Simulation summary

potassium bisulfate in P212121 was studied in G0W0@r2SCAN, before the exciton, where its theoretical band gap by G0W0, before the exciton equals 9.52 eV.

boron phosphate in P-43n was studied in G0W0@r2SCAN, before the exciton, where its theoretical band gap by G0W0, before the exciton equals 10.74 eV.

hexagonal perovskite RbMgH3 in P63/mmc was studied in G0W0@r2SCAN, before the exciton, where its theoretical band gap by G0W0, before the exciton equals 5.32 eV.

Lu2InN3 in P-3m1 was studied in G0W0@r2SCAN, before the exciton, where its theoretical band gap by G0W0, before the exciton equals 2.19 eV.

Li2CuGaP2 in P-4m2 was studied in G0W0@r2SCAN, before the exciton, where its theoretical band gap by G0W0, before the exciton equals 1.22 eV.

Within G0W0@r2SCAN, before the exciton, BaTh2PN5 in I4/mcm is found to have a theoretical band gap by G0W0, before the exciton of 2.45 eV.

Within G0W0@r2SCAN, before the exciton, Li3TaS4 in I-42m is found to have a theoretical band gap by G0W0, before the exciton of 4.67 eV.

Within G0W0@r2SCAN, before the exciton, Cs2MgSiSe4 in I-42m is found to have a theoretical band gap by G0W0, before the exciton of 4.64 eV.

NaMgH3 in Pnma was studied in G0W0@r2SCAN, before the exciton, where its theoretical band gap by G0W0, before the exciton equals 6.19 eV.

Within G0W0@r2SCAN, before the exciton, BaSi6ON8 in Pnnm is found to have a theoretical band gap by G0W0, before the exciton of 5.66 eV.

Within G0W0@r2SCAN, before the exciton, MoSi2N4 in P63/mmc is found to have a theoretical band gap by G0W0, before the exciton of 2.33 eV.

Within G0W0@r2SCAN, before the exciton, Ba2HfZrO6 in Fm-3m is found to have a theoretical band gap by G0W0, before the exciton of 5.40 eV.

Cs2(N3)Br in P4/mmm was studied in G0W0@r2SCAN, before the exciton, where its theoretical band gap by G0W0, before the exciton equals 6.80 eV.

I6BrCl in P1 was studied in G0W0@r2SCAN, before the exciton, where its theoretical band gap by G0W0, before the exciton equals 2.28 eV.

Within G0W0@r2SCAN, before the exciton, CaLu2O4 in Fd-3m is found to have a theoretical band gap by G0W0, before the exciton of 5.94 eV.

Within G0W0@r2SCAN, before the exciton, GaAl(PO4)2 in C2 is found to have a theoretical band gap by G0W0, before the exciton of 8.94 eV.

Ba4S3Cl2 in R-3m was studied in G0W0@r2SCAN, before the exciton, where its theoretical band gap by G0W0, before the exciton equals 4.44 eV.

Within G0W0@r2SCAN, before the exciton, cesium tetraiodoaluminate in I-4 is found to have a theoretical band gap by G0W0, before the exciton of 5.90 eV.

Cs2NaInH6 in Fm-3m was studied in G0W0@r2SCAN, before the exciton, where its theoretical band gap by G0W0, before the exciton equals 3.27 eV.

Within G0W0@r2SCAN, before the exciton, LiPF6 in R-3 is found to have a theoretical band gap by G0W0, before the exciton of 14.25 eV.

Within G0W0@r2SCAN, before the exciton, BeSiO3 in Ibca is found to have a theoretical band gap by G0W0, before the exciton of 9.42 eV.

Within G0W0@r2SCAN, before the exciton, barium carbonate in P41212 is found to have a theoretical band gap by G0W0, before the exciton of 8.03 eV.

K2MgCdBr6 in P21/m was studied in G0W0@r2SCAN, before the exciton, where its theoretical band gap by G0W0, before the exciton equals 5.43 eV.

LaH2Br in R-3m was studied in G0W0@r2SCAN, before the exciton, where its theoretical band gap by G0W0, before the exciton equals 4.14 eV.